DFT results

When the point defect P_Si (site 6 of 6) in SnGe₃Si₆ [R3m] (1 in 42) is calculated with HSE06 (remark: doubtful: it includes the strain energy of another functional's geometry), the substitution energy is 0.74 eV. We ran rMS-RPBEl on the (001) face of CaPtSi [P2₁3] (9.5 Å film) and found that its DOS near E_F (about ±0.2 eV) is 0.565 states/eV per atom. We ran r2SCAN+D3(BJ)-ATM on the point defect Ta_Al in chalcopyrite silver aluminum telluride (1 in 8) and found that its substitution energy is 2.45 eV. When the point defect Ge_Ga (next to 4 Sb) in In₂Ga₂PSb₃ [Amm2] (1 in 8) is calculated with r2SCAN, the substitution energy is 0.96 eV. We ran TASK on a sheet of O3-nickel dioxide (4 layers) and found that its average electron effective mass is 0.96 mₑ. When the point defect Sb_Te in InBiTe [Pnma] (6.25% Sb) is calculated with HSE06, the calculated widest band gap in the vicinity of the Fermi level is 0.842 eV and the calculated gap between the highest occupied and lowest unoccupied levels is 0.000 eV. When Ge2As2Te5 [P-3m1] is calculated with r2SCAN+rVV10, the lattice parameter a is 4.110 angstrom and the unit-cell edge length c is 16.87 angstrom. Experimentally, it has a = 4.084, c = 17.01 Å (trigonal). We ran HSE06 on the point defect Nᵢ⁰ in Au₆Zn₈Sn [R3̄] (30-atom cell) and found that its DOS near E_F (about ±0.4 eV) is 0.224 states/eV per atom. When the point defect Ba_Nb in bcc niobium (12.5% Ba) is calculated with r2SCAN+SOC, the DOS near E_F (about ±0.4 eV) is 1.183 states/eV per atom. We ran PET-OMAD-S (machine-learned potential) on Sb₄AsPTeS₃ [Cm] (remark: doubtful: it includes the strain energy of another functional's geometry) and found that its E_f is -0.12 eV/atom. We ran PBEsol on La₂NSeF [C2/m] and found that its incompressibility is 63 GPa. We ran PBEsol on CaIrGaAl [R3m] and found that its elastic stiffness coefficient c13 is 29.68 GPa, its elastic stiffness coefficient c33 is 92.18 GPa, its elastic stiffness coefficient c44 is 25.58 GPa, its Voigt-Reuss-Hill Poisson ratio ν_VRH is 0.282, its speed of sound (longitudinal, polycrystalline) is 4.360 km s⁻¹ and its v_t (polycrystal) is 2.401 km s⁻¹. When the point defect V_Al⁰ (site 4 of 5) in Ga₂Al₅Sb₇ [R3m] (42-atom cell, from the pure elements) is calculated with PBEsol (remark: doubtful), the formation enthalpy is 2.27 eV. When the point defect Ni_Pd in Pd₃Se₈ [R3̄] (1 in 9) is calculated with HSE03, the DOS near E_F (about ±0.4 eV) is 0.483 states/eV per atom. When the point defect Lu_Sc in Mg₂Sc₃Pd₃ [P6₃/mcm] (1 in 12) is calculated with PBEsol, the substitution energy is -0.06 eV. We ran HSE06 on LaTiPt₂Zn [I4̄m2] and found that its DOS near E_F (about ±0.2 eV) is 0.676 states/eV per atom. We ran r2SCAN+SOC on the (001) surface of Ca3Ir2Zn3 [Cmcm] (7.4 Å film) and found that its calculated band-gap energy is 0.00 eV. We ran r2SCAN on MgAg₂I₄ [I4̄2m] and found that its elastic stiffness coefficient c33 is 18.08 GPa, its elastic stiffness coefficient c44 is 8.36 GPa, its Voigt-Reuss-Hill Poisson ratio ν_VRH is 0.334, its speed of sound (longitudinal, polycrystalline) is 2.105 km s⁻¹, its v_t (polycrystal) is 1.051 km s⁻¹ and its elastic Debye temperature θ_D is 104.4 K. When the point defect Li_Zn (6-fold site) in Zr₃Zn₃N [Fd3̄m] (1 in 12) is calculated with r2SCAN, the DOS near E_F (about ±0.4 eV) is 0.651 states/eV per atom. We ran LDA on a neutral Sb vacancy (4-fold site) in Ca3Ni2Zn2Sb4 [P-3m1] (33-atom cell, from the pure elements) (remark: doubtful: it includes the strain energy of another functional's geometry) and found that its formation enthalpy is 1.75 eV. When the point defect Pb_As (site 2 of 3) in Sr₂PtCu₃As₄ [P4̄m2] (6.25% Pb) is calculated with HSE06, the DOS near E_F (about ±0.4 eV) is 0.306 states/eV per atom. When the (101) face of TlAlPo₂ [I4/mcm] (10.7 Å film) is calculated with LDA, the CBM depth below vacuum is 3.93 eV. When the point defect V_Mg⁰ (site 2 of 3) in Mg₅Au₄Ge [P4/mmm] (40-atom cell, from the pure elements) is calculated with BEEF-vdW (remark: doubtful: it includes the strain energy of another functional's geometry), the formation enthalpy is 1.27 eV. When the (110) face of Ti₂InGa [P4/mmm] (6.1 Å film) is calculated with LDA (remark: doubtful: it includes the strain energy of another functional's geometry), the γ_surf is 1.72 J/m^2. We ran r2SCAN+D3(BJ) on the point defect V_Al⁰ (site 2 of 2) in Ga₆Al₂NP₇ [Cm] (48-atom cell) and found that its maximum spin magnetic moment on a single atom is 0.387 μ_B. We ran HSE06 on the (010) face of double perovskite La₂ZnPtO₆ (11.4 Å film) and found that its ionization energy is 6.22 eV. When Ta₄IrRhNi₁₆ [P1̄] is calculated with r2SCAN, the alloy formation enthalpy from the C2/m parent compounds Ta₂RhNi₈ and Ta₂IrNi₈ is -0.265 meV/atom. When a (110) film of ScPd (about 9 Å thick, with Hf for the outermost Sc) is calculated with r2SCAN, the DOS near E_F (about ±0.2 eV) is 0.852 states/eV per atom. When the (010) surface of Ge3Se2Te [P21/m] (4.0 Å film) is calculated with HSE06, the calculated band-gap energy is 1.92 eV. When the (0001) face of Mg₂RuIn [P6₃/mmc] (8.3 Å film) is calculated with PBEsol+DMFT, the calculated band-gap energy is 0.00 eV. When BaAg₂SiSe₂Te₂ [C2] is calculated with SevenNet-l3i5 (machine-learned potential), the E_f is -0.67 eV/atom. We ran MEAM (force field) on the (010) face of Pt₅Cu₇ [C2/m] (8.1 Å film) and found that its γ_surf is 1.66 J/m^2.